The etch step (*O)SiF3 + HF(g) + HF(g) → *OH + HF(g) + SiF4(g) (HF breaking the last Si-O back bond, with a second HF as the proton's relay; once the site has reacted with 2 HF) on OH-terminated α-cristobalite SiO$_2$(101) (4.9 single silanols/nm²) (1.63 nm² slab cell) was studied in RPBE//r2SCAN+rVV10 (remark: r2SCAN+rVV10 missed its lab check on barriers; a higher saddle may lie on the way; the saddle covers only a later part of the step; the saddle covers only part of the step), where its reverse barrier from the adsorbed products equals 1.96 eV. The reaction Ge2H5* + H* → GeH2* + GeH4(g) (elimination from an adsorbed fragment; the group's GeH3 leaves with the other site's H, and its Ge atom bonds to that site) at the two atoms of one dimer (Ge-Ge2H5 and Ge-H) on (2×1)-reconstructed Si(001) slab with the remaining surface sites capped by H atoms (A$_{cell}$ = 2.36 nm²) was studied in RPBE//r2SCAN+rVV10 (remark: not checked against measurements; other bonds change too), where its reverse energy barrier, maximum climb from a local minimum to a saddle point equals 0.77 eV. Within HSE06-D3(BJ)//r2SCAN+rVV10, the etch step *AsH2 + *AsH → *As + AsH3(g) (AsH3 forming from AsH2 and a neighbouring AsH; once the site has reacted with 3 HF) on clean GaAs(110) (A$_{cell}$ = 1.35 nm²) (remark: not checked against measurements; a higher saddle may lie on the way; the initial surface may have a lower form; the product's form varies between like surfaces; the reference surface relaxed to a lower form; the saddle covers only a later part of the step; the saddle covers only part of the step) is found to have a reverse barrier from the adsorbed products of 1.25 eV. a threefold-coordinated Si with two O and one Ge neighbours near the SiO$_2$/Ge(001) interface (1.1 Å into the amorphous SiO2 from interface 2, total charge 0, reaction: Si• + HCl → Si-Cl + H) was studied in r2SCAN (remark: one path at one site in one model; the products have a lower arrangement; not checked against measurements), where its activation energy of the reverse reaction equals 0.20 eV and its reaction energy, ΔE equals 0.07 eV. Within rev-vdW-DF2//r2SCAN+rVV10, the etch step (*Si)3SiF + NF3(g) → (*Si)2SiF2 + *Si(NF2) (NF3 breaking the Si-Si back bond) on Si(111) terminated with one F per outermost Si atom (1.15 nm² slab cell) (remark: r2SCAN+rVV10 missed its lab check on barriers; a lower path may exist; a structure isn't fully relaxed; its electronic state is in doubt; the path was followed in a higher electronic state; the saddle covers only part of the step) is found to have a reverse barrier height referenced to an intermediate of 1.27 eV. The etch step (*Ge)2GeBr2 + HCl(g) → (*Ge)GeBr2Cl + *GeH (HCl breaking the Ge-Ge back bond; once the site has reacted with 1 Br2) on Ge(111) terminated with one Br per outermost Ge atom (1.25 nm² slab cell) was studied in HSE06-D3(BJ)//r2SCAN+rVV10 (remark: r2SCAN+rVV10 missed its lab check on barriers; a barrierless path may exist; a higher saddle may lie on the way; an adsorbed atom starts beneath the surface; includes the strain of a crowded layer; other bonds change too; the path was followed in a higher electronic state; the saddle covers only a later part of the step; the saddle covers only part of the step), where its E$_a$,rev equals 0.84 eV. The ligand transfer F* + Sn(acac)2 → acac* + SnF(acac), which hands acac to a top Sn atom (originally bonded to 6 F) on (001) SnF$_4$ surface (1.65 nm² slab cell) was studied in ωB97M-V//r2SCAN+rVV10 (remark: r2SCAN+rVV10 missed its lab check on barriers; a higher saddle may lie on the way; the saddle covers only a later part of the step; the saddle covers only part of the step), where its reverse barrier from the adsorbed products equals 0.15 eV. an O vacancy near the interface of orthorhombic Hf0.5Zr0.5O2(100) on amorphous Al2O3 (2.1 Å into the orthorhombic Hf0.5Zr0.5O2 from interface 1, total charge +1, reaction: H in the O vacancy → the vacancy + H on a nearby anion) was studied in r2SCAN (remark: one path at one site in one model; the end is hardly a minimum; not checked against measurements), where its activation energy of the reverse reaction equals 0.02 eV and its reaction energy, ΔE equals 3.03 eV. Within HISS, near-interfacial V_O in an amorphous La$_2$O$_3$/SiO$_2$ bilayer, both layers amorphous (0.3 Å into the amorphous SiO2 from interface 1, total charge +2, reaction: H in the O vacancy + H on a nearby anion → the vacancy + H2) (remark: one path at one site in one model; the end was held apart, and is no minimum; the H2 is bound to the site; a doubtful saddle; no saddle lies above both ends; not checked against measurements) is found to have an activation energy of the reverse reaction of 0.00 eV. a germanium dangling bond with three silicon neighbors near the interface between SiO$_2$ and relaxed Si$_{0.75}$Ge$_{0.25}$(001) (0.5 Å into the Si0.75Ge0.25 from interface 2, total charge 0, reaction: Ge• + NH3 → Ge-NH2 + H) was studied in LC-ωPBE (remark: one path at one site in one model; the bonds that change differ from those named; the released atom ends up bonded, not free; an end point may not be fully relaxed; the products have a lower arrangement; not checked against measurements), where its activation energy of the reverse reaction equals 0.55 eV. a Si dangling bond back-bonded to three Si atoms near the HfO$_2$/Si(001) interface (0.7 Å into the Si from interface 2, the lower (001) face of Si against HfO2, total charge 0, reaction: Si-H + NH3 → Si-NH2 + H2) was studied in r2SCAN+rVV10 (remark: one path at one site in one model; an end point may not be fully relaxed; more than one step, with one saddle converged; the products have a lower arrangement; not checked against measurements), where its activation energy of the reverse reaction equals 1.13 eV. The ligand transfer F* + HBr → Br* + HF, which hands Br to a top Ca atom (originally bonded to 7 F) on CaF2(111) (1.52 nm² cell) was studied in RPBE//r2SCAN+rVV10 (remark: r2SCAN+rVV10 missed its lab check on barriers; a barrierless path may exist; a higher saddle may lie on the way; the saddle covers only a later part of the step; the saddle covers only part of the step), where its reverse barrier from the adsorbed products equals 0.27 eV. Within HISS, a C dangling bond (backed by three Si) near the interface of SiO2 on the polar faces of 4H-SiC (0.8 Å into the 4H-SiC from interface 2, the C face, (000-1), of 4H-SiC against SiO2, total charge +1, reaction: C-F → bare C + F in a nearby bond) (remark: one path at one site in one model; a doubtful saddle; an unconfirmed saddle; not checked against measurements) is found to have an activation energy of the reverse reaction of 0.87 eV. A Si dangling bond (backed by three Si, a centre of the Pb family) near the interface of SiO$_2$ on a Si(001) substrate (model #2) (1.2 Å into the Si from interface 2, total charge 0, reaction: Si-H + NH3 → Si-NH2 + H2) was studied in r2SCAN (remark: one path at one site in one model; the bonds that change differ from those named; the products have a lower arrangement; not checked against measurements), where its activation energy of the reverse reaction equals 0.59 eV and its reaction energy, ΔE equals 1.40 eV. The reaction O-H* + SiH(NMe2)3 → O-SiH(NMe2)2* + HNMe2 (first ligand exchange) on hydroxylated wurtzite ZnO(0001), OH_br density = 5.6 nm⁻² (br = bridging) (in-plane supercell area 1.08 nm²) was studied in rev-vdW-DF2//r2SCAN+rVV10 (remark: r2SCAN+rVV10 missed its lab check on barriers; a higher saddle may lie on the way; the polar slab has an unscreened field), where its backward barrier, largest climb from a minimum to a saddle equals 0.22 eV. Within r2SCAN, nitrogen vacancy near the Al$_2$SiO$_5$/GaN(0001) interface (6.2 Å into the GaN from interface 2, the N face, (000-1), of GaN against Al2SiO5, total charge +2, reaction: H in the N vacancy → the vacancy + H on a nearby anion) (remark: one path at one site in one model; the products have a lower arrangement; not checked against measurements) is found to have an activation energy of the reverse reaction of 0.81 eV and a reaction energy, ΔE of 1.44 eV. a Ge DB (Ge_2Si back-bonded) near SiO$_2$/relaxed Si$_{0.25}$Ge$_{0.75}$(001) (0.5 Å into the Si0.25Ge0.75 from interface 2, total charge 0, reaction: Ge• + H2O → Ge-OH + H) was studied in HISS (remark: one path at one site in one model; the released atom ends up bonded, not free; an end point may not be fully relaxed; more than one step, with one saddle converged; the path dips below its end; not checked against measurements), where its activation energy of the reverse reaction equals 0.31 eV. Within r2SCAN, a Si dangling bond (backed by two Si and one Ge, a centre of the Pb family) near the interface of SiO2 on Si0.5Ge0.5(001) strained to Si (0.9 Å into the Si0.5Ge0.5 from interface 1, total charge 0, reaction: Si• + HCl → Si-Cl + H) (remark: one path at one site in one model; a route with other bond changes is lower; the released atom ends up bonded, not free; the products have a lower arrangement; not checked against measurements) is found to have an activation energy of the reverse reaction of 1.00 eV. Within rev-vdW-DF2//r2SCAN+rVV10, the reaction O-H* + SiH3(NiPr2) → O-SiH3* + HNiPr2 (first ligand exchange) on hydroxylated monoclinic HfO$_2$ ($\bar{1}$11) with terminal OH, bridging OH and H$_2$O densities of 2.3, 2.3 and 2.3 nm⁻² respectively (in-plane supercell area 1.31 nm²) (remark: r2SCAN+rVV10 missed its lab check on barriers; a higher saddle may lie on the way; the by-product is still bonded) is found to have a reverse barrier from the adsorbed products of 0.76 eV. The reaction O-H* + ZnEt2 → O-ZnEt* + C2H6 (first ligand exchange) on hydroxylated rutile SnO2(110), with 4.7 terminal OH and 4.7 bridging OH per nm² (1.29 nm² cell) was studied in r2SCAN+rVV10 (remark: this method missed its lab check on barriers; sensitive to the slab's thickness; the path was followed in a higher electronic state), where its reverse barrier from the adsorbed products equals 1.44 eV. Within HSE06, a Ge dangling bond back-bonded to three Ge atoms near the GeO$_2$/Ge(001) interface (1.5 Å into the Ge from interface 2, total charge -1, reaction: Ge-H + H in a bond of the channel → bare Ge + H2) (remark: one path at one site in one model; the bonds that change differ from those named; may include a change elsewhere in the stack; the products have a lower arrangement; not checked against measurements) is found to have an activation energy of the reverse reaction of 1.40 eV and a reaction energy, ΔE of -0.06 eV.